First-principles data

tetragonal Hf2CuAl9 intermetallic in P4/mmm by r2SCAN => K_0 109 GPa
orthorhombic Ti5Si2Te2 in Cmce by r2SCAN => K_0 109 GPa
HfN in P63/mmc by PBEsol => K_0 280 GPa [experimental value: HfN (rock salt, Fm-3m): bulk modulus 306 GPa]
orthorhombic chromium boride (Cr5B6) in Cmmm by r2SCAN => K_0 253 GPa
orthorhombic Fe7Cu2 intermetallic in Fmmm by r2SCAN => K_0 170 GPa
monoclinic ZrGe8Si3Se24 in C2 by r²SCAN+rVV10 => K_0 23 GPa
PdSbAs in P213 by r2SCAN => K_0 108 GPa
tetragonal potassium hafnium molybdenum oxide (K2HfMo2O9) in P42/m by r²SCAN+U+rVV10 => K_0 18 GPa